GaAl₄As₅ (gallium aluminum arsenide) (I4̄m2)
functional: PBEsol
remark: without LO-TO splitting
highest optical phonon frequency at Γ: 386 cm^-1